Simulation summary

C₁₄H₁₉NO in Pc was studied in r2SCAN+rVV10, where its bulk over shear modulus equals 2.85, its longitudinal sound speed equals 3.87 km/s, its transverse sound speed equals 1.89 km/s, its mean sound speed equals 2.13 km/s, its Debye temperature equals 314 K and its minimum lattice thermal conductivity equals 1.0 W/(m K).